Simulation summary

We ran Boltzmann equation in r2SCAN on SiB4O8 (C2) (temperature: 900) and found that its mean lattice thermal conductivity at 900 K by the Boltzmann equation in r2SCAN is 12.82 W/(m K), its lattice thermal conductivity in its worst direction at 900 K by the Boltzmann equation in r2SCAN is 10.13 W/(m K), its ratio of the best direction's lattice thermal conductivity to the worst's at 900 K by the Boltzmann equation in r2SCAN is 1.65, its mean width of the phonons, as a share of their frequency, at 900 K by the Boltzmann equation in r2SCAN is 2.06 % and its share of the lattice thermal conductivity that is tunnelling between modes at 900 K by the Boltzmann equation in r2SCAN is 7.47 %.